DFT results

1. Rh3IrPt4 (C2/m): r2SCAN shortest Rh–Pt distance 2.72 Å, shortest Ir–Pt distance 2.73 Å
2. W3Mo9Ge4 (Pm): r2SCAN Ge 4p orbital occupancy per atom 2.9, band center ε_4p − E_F of occupied Ge states -4.68 eV